Computed values

Formula & Space group & Case & Functional & Anisotropic Migdal–Eliashberg critical temperature T$_{c}$ (r²SCAN, SOC-corrected where applicable) [K] \\
\hline
Y2Tc2C3 & C2/m & - & anisotropic Eliashberg theory in r2SCAN & 1.3 \\
orthorhombic GeRh & - & - & anisotropic Eliashberg theory in r2SCAN & 2.4 \\
trigonal N$_{2}$OTi$_{6}$ & P$\bar{3}$1m, trigonal & - & anisotropic Eliashberg theory in r2SCAN & 0.8 \\
orthorhombic La$_{3}$OZn & Imma, orthorhombic & - & anisotropic Eliashberg theory in r2SCAN & 2.8 \\
cubic Al$_{2}$OTi$_{3}$ & P4$_{1}$32, cubic & - & anisotropic Eliashberg theory in r2SCAN & 0.1 \\
hexagonal Ga$_{3}$Pd$_{2}$Sm & P6/mmm, hexagonal & - & anisotropic Eliashberg theory in r2SCAN & 1.8 \\
tetragonal Er$_{5}$BS$_{4}$ & I4/m & - & anisotropic Eliashberg theory in r2SCAN & 0.0 \\
BaPdIn6 & P4/mmm & - & anisotropic Eliashberg theory in r2SCAN & 0.1 \\
cubic Al$_{3}$Co$_{3}$Si$_{4}$ & Im$\bar{3}$m, cubic & - & anisotropic Eliashberg theory in r2SCAN & 0.0 \\
hexagonal CuScSi & P$\bar{6}$2m, hexagonal & - & anisotropic Eliashberg theory in r2SCAN & 0.0 \\
tetragonal InS$_{4}$Sc$_{8}$ & I4/m, tetragonal & - & anisotropic Eliashberg theory in r2SCAN & 0.0 \\
hexagonal RuScSi & - & - & anisotropic Eliashberg theory in r2SCAN & 0.1 \\
monoclinic CO$_{5}$Sc$_{5}$ & C2/m, monoclinic & - & anisotropic Eliashberg theory in r2SCAN & 0.0 \\
Ru2DySi2 & I4/mmm, no. 139 & - & anisotropic Eliashberg theory in r2SCAN & 0.0 \\
TiNb2C3 & C2/m & - & anisotropic Eliashberg theory in r2SCAN & 8.3 \\
Nb4CoP & P4/mcc & - & anisotropic Eliashberg theory in r2SCAN & 2.6 \\
hexagonal Ag$_{2}$LaZn$_{3}$ & P6/mmm, hexagonal & - & anisotropic Eliashberg theory in r2SCAN & 1.8 \\
orthorhombic BaGe$_{2}$Pd & Cmcm, orthorhombic & - & anisotropic Eliashberg theory in r2SCAN & 4.2 \\
Ru$_2$NdB$_2$ & No. 70 & spin-orbit: if heavy & anisotropic Eliashberg theory in r2SCAN & 1.4 \\
B19 MoRh & Pmma & - & anisotropic Eliashberg theory in r2SCAN & 4.9 \\
orthorhombic Mo$_{3}$Nb$_{4}$Ti & Pmmm, orthorhombic & - & anisotropic Eliashberg theory in r2SCAN & 5.1 \\
monoclinic Ca$_{3}$LiNi & P2$_{1}$/m, monoclinic & - & anisotropic Eliashberg theory in r2SCAN & 0.0 \\
orthorhombic Mo$_{5}$Nb$_{6}$Ru & Immm, orthorhombic & - & anisotropic Eliashberg theory in r2SCAN & 0.0 \\
orthorhombic Ga$_{2}$La$_{5}$Rh & Pbam, orthorhombic & - & anisotropic Eliashberg theory in r2SCAN & 5.5 \\